Calculated properties

At the r2SCAN level, TaSn$_{2}$ in Fddd shows a DOS within ~0.4 eV of E$_{F}$ of 0.474 states/eV per atom, a G$_{H}$ of 54.31 GPa, a Young's modulus (Voigt–Reuss–Hill average) of 140.2 GPa, a Hill-averaged Poisson ratio of 0.291, a longitudinal sound speed in the polycrystalline material of 4.215 km s⁻¹ and a transverse sound velocity v$_{t}$ of the polycrystalline aggregate of 2.290 km s⁻¹.
At the PBEsol+SOC level, MnGa2Al6 in P-62c shows a DOS within ~0.4 eV of E$_{F}$ of 0.316 states/eV per atom.
At the LDA level, Nb₂SSeTe₂ in P3m1 ((0001) in-plane biaxial strain of +0.5%) shows a DOS within ~0.4 eV of E$_{F}$ of 0.771 states/eV per atom.
At the HSE06 level, Mo3Si5C8 in P3m1 shows a DOS within ~0.4 eV of E$_{F}$ of 0.213 states/eV per atom.
According to SOGGA11, La2FeHgO6 in R3 (R3 order with 43% unlike pairs) (remark: doubtful) has a DOS within ~0.4 eV of E$_{F}$ of 0.388 states/eV per atom, a spin polarization P close to the Fermi level of -94.71 % and a highest spin moment of any atom of 1.729 μ_B.
At the PBEsol level, Ca2LaIn9 in I4/mmm (I4/mmm order with 67% unlike pairs) shows a DOS within ~0.4 eV of E$_{F}$ of 0.515 states/eV per atom, a maximum zone-centre phonon frequency ω$_{max}$ of the modelled cell of 196.0 1/cm and a ΔE relative to the P4/mmm configuration of 3.803 meV/atom.
At the HSEsol+SOC level, La8Sb3As2S3 in C2/m (+1% uniaxial strain along [001]) shows a DOS within ~0.4 eV of E$_{F}$ of 0.307 states/eV per atom.
At the HSE06 level, UMo2 in Cmcm shows a DOS within ~0.4 eV of E$_{F}$ of 1.146 states/eV per atom.
According to r2SCAN, Cu$_{2}$CdGeTe$_{4}$ in Ama2 has a DOS within ~0.4 eV of E$_{F}$ of 0.384 states/eV per atom and a ΔE relative to the I$\bar{4}$2m configuration of 66.48 meV/atom.
At the r2SCAN level, Mo$_{6}$Al$_{7}$ in R$\bar{3}$m (uniaxial strain ∥ [0001]: +2%) shows a DOS within ~0.4 eV of E$_{F}$ of 0.550 states/eV per atom, a strain energy of 5.977 meV/atom and a uniaxial normal stress (compression negative) of 6.485 GPa.
According to r2SCAN, LaCuN$_{3}$ in R$\bar{3}$m has a DOS within ~0.4 eV of E$_{F}$ of 0.687 states/eV per atom.
At the LDA level, CoRhNi$_{4}$Al$_{8}$ in P2/m shows a DOS within ~0.4 eV of E$_{F}$ of 0.264 states/eV per atom.
At the r²SCAN+SOC level, La4Zn4Al3In in Pm (-1.5% uniaxial strain along [100]) shows a DOS within ~0.4 eV of E$_{F}$ of 0.524 states/eV per atom.
At the r2SCAN level, MnFe$_{11}$Ir$_{4}$ in Pm$\bar{3}$m shows a DOS within ~0.4 eV of E$_{F}$ of 0.565 states/eV per atom, a spin polarization P close to the Fermi level of -36.87 % and a highest spin moment of any atom of 3.546 μ_B.
At the HSE06 level, Cr$_{2}$AuSe$_{4}$ in Fd$\bar{3}$m shows a DOS within ~0.4 eV of E$_{F}$ of 0.269 states/eV per atom, a spin polarization P close to the Fermi level of 26.01 % and a highest spin moment of any atom of 3.150 μ_B.
At the HSE06 level, Co$_{4}$RhNiAl$_{6}$ in Imm2 (uniaxial strain ∥ [001]: -0.5%) shows a DOS within ~0.4 eV of E$_{F}$ of 0.269 states/eV per atom, a spin polarization P close to the Fermi level of 10.19 % and a highest spin moment of any atom of 1.236 μ_B.